Q: What does r2SCAN shifted to the HSE06 gap give for rubidium sodium iridium oxide (Rb<sub>3</sub>NaIrO<sub>4</sub>) (C2/c, no. 15)?
A: The refractive index at 589 nm (at 4° from c) is 1.76, the refractive index at 589 nm (along b) is 1.97 and the refractive index at 589 nm (nearly perpendicular to the bc plane) is 2.05.

Task: estimate the r2SCAN shifted to the HSE06 gap result for NaLiB<sub>2</sub>N<sub>2</sub>H<sub>10</sub> (P-1, no. 2).
Answer: refractive index at 589 nm (at 42° from c) 1.55, refractive index at 589 nm (at 36° from b) 1.55 and refractive index at 589 nm (at 27° from a) 1.56

Q: What does r2SCAN+rVV10 shifted to the HSE06 gap give for KBiCl6 (P1)?
A: The refractive index at 589 nm (at 36° from b) is 1.86, the refractive index at 589 nm (at 36° from c) is 1.93 and the refractive index at 589 nm (at 43° from a) is 2.57.

Q: What does r2SCAN+U shifted to the HSE06 gap give for barium iron indium oxide (Ba<sub>2</sub>FeInO<sub>5</sub>) (Cmc2<sub>1</sub>, no. 36)?
A: The refractive index at 589 nm (along a) is 2.07, the refractive index at 589 nm (along b) is 2.03 and the refractive index at 589 nm (along c) is 2.02.

Q: What does r2SCAN+rVV10 shifted to the HSE06 gap give for potassium cadmium chloride (KCd<sub>2</sub>Cl<sub>5</sub>) (Cmcm, no. 63)?
A: The refractive index at 589 nm (along a) is 1.82, the refractive index at 589 nm (along b) is 1.82 and the refractive index at 589 nm (along c) is 1.84.

Q: What does r2SCAN+rVV10 shifted to the HSE06 gap give for C<sub>12</sub>H<sub>9</sub>N<sub>3</sub>O<sub>2</sub>S (P-1, no. 2)?
A: The refractive index at 589 nm (at 21° from a) is 1.71, the refractive index at 589 nm (at 38° from c) is 1.93 and the refractive index at 589 nm (at 53° from c) is 2.14.

Task: estimate the r2SCAN+rVV10 shifted to the HSE06 gap result for cesium rubidium silver phosphide (CsRb<sub>3</sub>Ag<sub>2</sub>P<sub>2</sub>) (Pm, no. 6).
Answer: refractive index at 589 nm (at 34° from c) 2.56, refractive index at 589 nm (at 50° from a) 3.16 and refractive index at 589 nm (along b) 3.47

Task: estimate the r2SCAN+rVV10 shifted to the HSE06 gap result for rubidium barium yttrium chloride (RbBaYCl<sub>6</sub>) (P-31c, no. 163).
Answer: refractive index at 589 nm (across c) 1.65 and refractive index at 589 nm (along c) 1.62

Task: estimate the r2SCAN+rVV10 shifted to the HSE06 gap result for BaSr(CN<sub>2</sub>)I<sub>2</sub> (Cm, no. 8).
Answer: refractive index at 589 nm (along b) 1.88, refractive index at 589 nm (at 20° from c) 1.91 and refractive index at 589 nm (at 14° from a) 2.13

Task: estimate the r2SCAN shifted to the HSE06 gap result for YAcO2Se (P4mm).
Answer: refractive index at 589 nm (across c) 2.17 and refractive index at 589 nm (along c) 2.18

Task: estimate the r2SCAN shifted to the HSE06 gap result for NaAgF6 (R-3).
Answer: refractive index at 589 nm (across c) 1.92 and refractive index at 589 nm (along c) 1.93

Q: What does r2SCAN shifted to the HSE06 gap give for calcium magnesium hydride (Ca<sub>2</sub>Mg<sub>3</sub>H<sub>10</sub>) (C2/m, no. 12)?
A: The refractive index at 589 nm (at 51° from c) is 2.05, the refractive index at 589 nm (at 30° from a) is 2.06 and the refractive index at 589 nm (along b) is 2.07.

Task: estimate the r2SCAN+U+rVV10 shifted to the HSE06 gap result for CrP<sub>5</sub>O<sub>15</sub> (P2<sub>1</sub>/m, no. 11).
Answer: refractive index at 589 nm (at 15° from c) 0.11, refractive index at 589 nm (along b) 1.68 and refractive index at 589 nm (at 28° from a) 1.86

Q: What does r2SCAN shifted to the HSE06 gap give for Be<sub>2</sub>SnGeP<sub>4</sub> (I-4, no. 82)?
A: The refractive index at 589 nm (across c) is 3.42 and the refractive index at 589 nm (along c) is 3.31.

Task: estimate the r2SCAN+rVV10 shifted to the HSE06 gap result for C<sub>6</sub>H<sub>8</sub>O<sub>4</sub>Zn (P2/c, no. 13).
Answer: refractive index at 589 nm (at 41° from a) 1.57, refractive index at 589 nm (along b) 1.61 and refractive index at 589 nm (at 40° from c) 1.65

Task: estimate the r2SCAN+rVV10 shifted to the HSE06 gap result for ZrBr4 (P2/c).
Answer: refractive index at 589 nm (at 35° from a) 2.11, refractive index at 589 nm (along b) 2.14 and refractive index at 589 nm (at 54° from c) 2.23

Task: estimate the r2SCAN+rVV10 shifted to the HSE06 gap result for cesium rubidium indium chloride (CsRbIn<sub>2</sub>Cl<sub>8</sub>) (I-4, no. 82).
Answer: refractive index at 589 nm (across c) 1.68 and refractive index at 589 nm (along c) 1.67

Task: estimate the r2SCAN shifted to the HSE06 gap result for kurgantaite (SrCaB<sub>5</sub>O<sub>9</sub>Cl·H<sub>2</sub>O).
Answer: refractive index at 589 nm (at 37° from b) 1.64, refractive index at 589 nm (at 50° from c) 1.65 and refractive index at 589 nm (at 22° from a) 1.68

Q: What does r2SCAN shifted to the HSE06 gap give for Cu<sub>3</sub>Cr(PO<sub>4</sub>)<sub>4</sub> (Pm, no. 6)?
A: The refractive index at 589 nm (at 7° from a) is 2.00, the refractive index at 589 nm (along b) is 2.83 and the refractive index at 589 nm (nearly perpendicular to the ab plane) is 3.13.

Task: estimate the r2SCAN+U shifted to the HSE06 gap result for CoTi<sub>4</sub>(PO<sub>4</sub>)<sub>6</sub> (R-3, no. 148).
Answer: refractive index at 589 nm (across c) 1.88 and refractive index at 589 nm (along c) 1.87

Task: estimate the r2SCAN shifted to the HSE06 gap result for ordered Mg<sub>0.2</sub>Cd<sub>0.8</sub>O (I4/m, no. 87).
Answer: refractive index at 589 nm (across c) 2.27 and refractive index at 589 nm (along c) 2.29

Q: What does r2SCAN shifted to the HSE06 gap+SOC give for sodium lithium thallium iodide (NaLi<sub>2</sub>TlI<sub>4</sub>) (I-42m, no. 121)?
A: The refractive index at 589 nm (across c) is 1.92 and the refractive index at 589 nm (along c) is 1.97.

Task: estimate the r2SCAN+rVV10 shifted to the HSE06 gap result for monoclinic C₁₉H₁₃CoNO₅ (No. 15).
Answer: refractive index at 589 nm (at 7° from c) 1.69, refractive index at 589 nm (nearly perpendicular to the bc plane) 1.82 and refractive index at 589 nm (along b) 2.20

Task: estimate the r2SCAN+rVV10 shifted to the HSE06 gap result for RbAg<sub>2</sub>TeBr<sub>8</sub> (P-1, no. 2).
Answer: refractive index at 589 nm (at 24° from b) 1.85, refractive index at 589 nm (nearly perpendicular to the bc plane) 2.48 and refractive index at 589 nm (at 37° from c) 2.69